First-principles data

According to DFT (PBE), tetragonal MnFe₆Pt in #123 has a mean atomic volume of 12 Å³ per atom.

At the MACE-MPA-0 (machine-learned potential) level, LuMg2 in Fd-3m shows a bulk modulus of 41 GPa.

At the HSEsol level, Sr2ZrPbO6 in Fm-3m shows a calculated minimum vertical band gap of 4.213 eV.

At the PBE0@PBE level, monoclinic ordered W₀.₅Mo₀.₅O₃ in #4 (uniaxial [010] strain of +3%, laterally clamped) shows a calculated band gap Eg of 3.6 eV.

According to optB86b-vdW, tetragonal BaAl₄ in #139 (under 6 GPa) has a mean atomic volume of 21 Å³ per atom.

At the vdW-DF-C09 level, orthorhombic V₂GeO₄F₂ in #62 shows a net spin moment of 0.4 μB per atom.

At the PET-MAD-S 1.6 (machine-learned potential) level, orthorhombic PdAuAg₂ in #25 shows a ΔEf of -0.1 eV atom⁻¹.

At the PET-OMat-S+D3(BJ) (machine-learned potential) level, orthorhombic La₂Ti₂O₇ in #36 (uniaxial strain ε = -3.6% along [010]) shows a strain energy of 10.08 meV per atom and a uniaxial stress σ (positive in tension) of -7.102 GPa.

According to DFT-LDA, W2N in I41/amd (remark: doubtful) has a mean atomic volume of 12 Å³ per atom.

According to DFT (PBEsol), RuWO5 in I4mm (+0.75% shear strain between [100] and [001]) has an average nearest-neighbour interatomic distance of 1.846 Å, a shortest center-to-vertex distance in the W coordination polyhedron of 1.794 Å and a maximum first-shell bond length around tungsten of 1.866 Å.

At the DFT (PBEsol) level, orthorhombic CaCl₂ in #58 shows a bulk modulus of 22 GPa.

According to DFT (PBE), hexagonal TaMoCo₆ in #187 has a ΔEf of -0.1 eV atom⁻¹.

According to SevenNet-0 (machine-learned potential), monoclinic ordered Sn₀.₂₅Si₀.₇₅O₂ in #5 has a ΔEf of -2.5 eV atom⁻¹.

According to DFT (PBEsol), SrZrNi4P4 in C2/m (-1% biaxial strain in the (100) plane) has an a of 10.14 Å, a cell parameter along the b axis of 3.772 Å, a cell parameter along the c axis of 7.600 Å, a ρ of 6.614 g/cm³, an average nearest-neighbour interatomic distance of 2.339 Å and a shortest center-to-vertex distance in the Sr coordination polyhedron of 2.944 Å.

According to B3LYP, YInSiGeO7 in P1 has a calculated minimum vertical band gap of 5.110 eV.

According to DFT (PBE), monoclinic NaAuBr₃ in #12 has a mean atomic volume of 32 Å³ per atom.